First-principles data

- bond scission of adsorbed IrF6 that gives IrF5* and F* on iridium (211): r2SCAN+rVV10//rev-vdW-DF2 (remark: this method puts whole depositions too far uphill) reaction energy at infinite separation of the adsorbed species -1.84 eV
- β-Si3N4(0001) substrate with reactive-site densities of 6.0 NH2/nm² and 6.0 NH/nm², reaction N-H* + SiH4 → N-SiH3* + H2 (first ligand exchange), 1.50 nm² surface cell: RPBE//r2SCAN+rVV10 (remark: not checked against measurements) adsorption energy before reaction, E(adsorbed) − E(separated) 0.21 eV, E_rxn (separated products vs. separated reactants) -0.16 eV, E_rxn with the gaseous product still adsorbed, relative to the separated reactants -0.15 eV, energy of desorption of the gaseous product -0.01 eV
- polar Pca2₁ phase of HfO2 with 6.25 cat.% Al and compensating vacancies on 1.56% of O sites, (111) film with εxx = εyy = -1% in the film plane, one quasirandom Hf30Al2O63 supercell, monodomain, index 1 for the long axis, index 3 for the polarization direction relative to fluorite: r2SCAN+rVV10 frozen-ion piezoelectric constant e33 0.55 C/m2, ionic contribution to the piezoelectric coefficient e33 -2.17 C/m2, clamped-ion component C33 of the elastic tensor 475 GPa
- Br-covered Cu(111) (4.6 Br atoms per nm² on the terrace), etch step *CuBr + *Br → CuBr2(g) (the Cu is an adatom, and takes Br from the terrace), 0.88 nm² surface cell: RPBE//r2SCAN+rVV10 (remark: not checked against measurements; the saddle may be that of another motion) activation energy 0.09 eV, ETS − E_products(ads) 0.47 eV
- SnO2 (P42/mnm) at a substitutional Mo doping level of 5.7×10²⁰/cm³ (2.08% of Sn positions), periodic charge-neutral doping, pristine r2SCAN lattice constants, SOC not included: TASK on r2SCAN geometries (remark: not checked against measurements) conduction band velocity renormalization v/v_undoped at the nominal Fermi level for one electron per dopant (corrected for Brillouin-zone folding) 0.98, unfolded CB spectral weight at EF assuming 1 e⁻ per dopant 97 %, Mo contribution to the conduction band at the energy reached by filling it with one electron per dopant 0.3 %, site-projected conduction-band weight (replaced atom, before doping, at the level reached with one electron per dopant) 1.2 %
- gas-phase reaction SiMe2(NMe2)2 + HF → SiMe2F(NMe2) + HNMe2: transition-state theory on ωB97M(2)//PBE0-D3(BJ) (remark: not checked against measurements; the barrier from the reactants' complex may be much higher) log10(k_obs/s⁻¹) under pseudo-first-order conditions, 100 Pa co-reactant, 200 °C 0.8, log10(k_obs/s⁻¹) under pseudo-first-order conditions, 100 Pa co-reactant, 300 °C 1.0, log10(k_obs/s⁻¹) under pseudo-first-order conditions, 100 Pa co-reactant, 400 °C 1.2
- amorphous SiO2 with 4.1 OH per nm², MoO2Cl2 adsorbed on a full inhibitor layer of bis(dimethylamino)dimethylsilane (bound by SiMe2(NMe2)2 + H* → SiC4H12N* + C2H7N; 2.1 per nm²), 1.45 nm² cell, gas at 10 Pa: transition-state theory on rev-vdW-DF2//r2SCAN+rVV10 (remark: not checked against measurements; one patch of a glass that a learned potential made; the slab has a lower form; with estimated vibrations) log10 of the equilibrium fractional coverage by the intact molecule at 400 °C, ignoring reactions -8.1
- Au (space group Fm-3m), free-standing 1.33 nm diameter [110] nanowire, 23 atoms per repeat: r²SCAN (remark: not checked against measurements) E − E_bulk per atom at 0 K 0.328 eV/atom, (E − E_bulk)/A at 0 K (A the nominal surface area) 0.99 J m-2
- HfClBr3⁻(g) → HfBr3(g) + Cl⁻(g): ωB97M-V//ωB97X-D3(BJ) (remark: not checked against measurements) D(0 K) 2.96 eV
- CoSi2 (space group Fm-3m, no. 225), unsupported 0.71-nm-thick nanosheet with (100) faces, made, 5 atomic layers, Si-terminated on both sides, ordered O adlayer of 7.1 atoms/nm² on the top surface, T = 300 K, transport along [001]: r²SCAN (remark: not checked against measurements) conductance per unit width in the ballistic limit (Fermi energy shifted by -0.2 eV) 6.31 G₀/nm, conductance per unit width in the ballistic limit (Fermi energy shifted by -0.1 eV) 6.10 G₀/nm, conductance per unit width in the ballistic limit (Fermi energy shifted by +0.1 eV) 5.68 G₀/nm, conductance per unit width in the ballistic limit (Fermi energy shifted by +0.2 eV) 5.71 G₀/nm
- 180-degree domain wall lying in (110) in ferroelectric Pca21 HfO2, with the tetragonal pattern reversed and the polar layers in register: LDA on r2SCAN+rVV10 geometries (remark: not checked against measurements) domain wall energy 165.3 mJ/m², barrier for rigid one-step wall motion, O staying in its cation tetrahedron 644.9 mJ/m²
- pair of neutral F and I atoms in vacuum, lowest-energy electronic state found: scalar-relativistic r2SCAN energy separation of the two lowest-lying electronic configurations found at an internuclear distance of 0.3 Å 0.09 eV, energy separation of the two lowest-lying electronic configurations found at an internuclear distance of 0.7 Å 0.90 eV
- Y interstitial in a-SiO2, EF halfway between the valence and conduction band edges: DD-PBE0 on r2SCAN geometries (remark: not checked against measurements; a learned potential made the glass) most stable charge state 1 e
- a-InGaZnO4 (cooling rate 3 K/ps), Zn atom (neighbours O at 1.91, 1.94, 2.07 and 2.11 Å; nearest metal Zn at 2.84 Å; 5.12 Å from the defect) at an O vacancy holding two H (charge +1; as H2; the missing O was bonded to 1 In, 1 Ga and 1 Zn; nearest metals In at 2.1 Å, Zn at 2.4 Å, Zn at 2.9 Å, Ga at 3.0 Å and Ga at 3.2 Å): HSE06 on r2SCAN geometries (remark: a learned potential made the glass; it may ionize in a larger cell; this form is never the stable one in HSE06) site-projected s spin magnetisation (PAW sphere) 0.009 electrons, p component of the local spin magnetization in the PAW sphere 0.004 electrons, l = 2 spin population in the atom's PAW augmentation sphere -0.001 electrons
- reaction in water with reactants H3PO4 and GaCl2(PH2)(H2O) and products P(O)(OH)2(OGaCl2(H2O)) and PH3, 1 M in pure H2O, no dissociation, no explicit solvent waters: r2SCAN-D4/SMD//B3LYP-D4 (remark: checked against only a few measurements) ΔG of reaction (25 °C) -41.4 kJ/mol
- reaction RhI(a) → Rh(a) + I(a) on RhAl(110) with a mixed Al/Rh termination: optB88-vdW//rev-vdW-DF2 (remark: the same calculation in rev-vdW-DF2 missed its lab check) activation energy from the adsorbed reactant 0.33 eV
- amorphous mixed oxide of indium, gallium and zinc in the atomic proportions 3:2:1, O atom (bonded to 2 In and 1 Ga; to 3 In and 1 Ga without the defect; 3.09 Å from the defect) at interstitial H (charge -1; as a hydroxyl; nearest metals Zn at 2.6 Å, Ga at 2.6 Å, In at 2.8 Å, Ga at 2.9 Å and Zn at 3.3 Å): LAK on r2SCAN geometries (remark: such values missed their lab check; a learned potential made the glass; metals trap two of the electrons, and in HSE06 such forms are almost never as stable as charge +1; includes a lasting rearrangement of the glass) ¹⁷O quadrupole coupling constant (C_Q) 3.20 MHz
- gas-phase proton-transfer reaction NbF5 + H2O2 → Nb(OOH)F4 + HF: transition-state theory with Eckart tunneling on r2SCAN-D4//ωB97X-D3(BJ) (remark: the same calculation in ωB97M-V missed its lab check on rates) log10 of the high-pressure-limit rate constant (cm³ molecule⁻¹ s⁻¹) at 100 °C -15.3, log10 of the high-pressure-limit rate constant (cm³ molecule⁻¹ s⁻¹) at 200 °C -15.0, log10 of the high-pressure-limit rate constant (cm³ molecule⁻¹ s⁻¹) at 300 °C -14.7, log10 of the high-pressure-limit rate constant (cm³ molecule⁻¹ s⁻¹) at 400 °C -14.5
- hydroxylated m-ZrO2(-111), bridging OH coverage 4.5 nm⁻², reaction [C5H13O2Si]* + Ru(EtCp)2 → EtCp* + [C5H13O2Si]Ru(EtCp)* (Ru(EtCp)2 = bis(ethylcyclopentadienyl)ruthenium) at a full inhibitor layer of trimethoxy(propyl)silane (bound by Si(nPr)(OMe)3 + H* → SiC5H13O2* + CH4O; 2.3 per nm²), 1.33 nm² supercell: rev-vdW-DF2//r2SCAN+rVV10 (remark: not checked against measurements; from a constrained structure, not a true saddle) ETS − E(separated reactants) 4.85 eV, ΔE‡ (from the adsorbed state) 5.42 eV
- gas-phase reaction Rh(OAc)3 + H2 → RhH(OAc)2 + AcOH: transition-state theory on ωB97M-V//PBE0-D3(BJ) (remark: not checked against measurements; oxidative addition wasn't searched) log10(k_obs/s⁻¹) under pseudo-first-order conditions, 100 Pa co-reactant, 200 °C -3.3, log10(k_obs/s⁻¹) under pseudo-first-order conditions, 100 Pa co-reactant, 300 °C -1.9, log10(k_obs/s⁻¹) under pseudo-first-order conditions, 100 Pa co-reactant, 400 °C -0.8
- AlN (space group P6_3mc, no. 186), ordered alloy with scandium at a site fraction x = 1/6 on the aluminum sublattice, WZ structure, P31m Al5ScN6 cell, charge state q = 0, tension ∥ [0001], other σij = 0: r²SCAN Cauchy stress at 1% tensile strain 2.56 GPa, Cauchy stress at 2.5% tensile strain 6.61 GPa, Cauchy stress at 5% tensile strain 13.7 GPa, Cauchy stress at 7.5% tensile strain 20.7 GPa, Cauchy stress at 10% tensile strain 27.3 GPa, Cauchy stress at 12.5% tensile strain 32.9 GPa
- ion-pair production in the gas phase (e + TaO2F → TaO2⁺ + F⁻ + e): r2SCAN-D4//ωB97X-D3(BJ) (remark: not checked against measurements) reaction threshold energy from thermochemistry at 0 K 11.43 eV
- bare α-Al2O3(0001), recoil ejection of O from the surface, kick along the outward normal to the O atom, which has 3 O-Al bonds to the surface and lies 0.14 Å below the highest atom, 1.37 nm² cell at 0 K, one trajectory after a recoil of 14.14 eV: r2SCAN molecular dynamics perpendicular kinetic energy E⊥ of O at 4.19 fs 12.89 eV, perpendicular kinetic energy E⊥ of O at 8.7 fs 10.40 eV, perpendicular kinetic energy E⊥ of O at 12.9 fs 8.10 eV, perpendicular kinetic energy E⊥ of O at 18.65 fs 6.07 eV, perpendicular kinetic energy E⊥ of O at 25.05 fs 4.88 eV, perpendicular kinetic energy E⊥ of O at 32 fs 3.85 eV
- bare Mo(110), reaction MoCl5 → MoCl4* + Cl* at a full inhibitor layer of 1,2,4-triazole (bound by triazole → C2H3N3*; 2.6 per nm²), less one molecule per cell,, 1.54 nm² cell, gas at 10 Pa: transition-state theory on optB88-vdW//r2SCAN+rVV10 (remark: not checked against measurements; an upper limit; with estimated vibrations) log10 of the site-normalised net rate (s⁻¹) at 250 °C, parallel reactions not considered 4.1, log10 of the site-normalised net rate (s⁻¹) at 400 °C, parallel reactions not considered 4.1, log10 of the site-normalised net rate (s⁻¹) at 550 °C, parallel reactions not considered 4.0